First-principles data

Task: estimate the rSCAN result for Pt4Al3In3 (Cm) (remark: doubtful: it includes the strain energy of another functional's geometry).
Answer: mixing energy relative to Pt2In3 and Pt2Al3 in the P-3m1 structure 42.20 meV/atom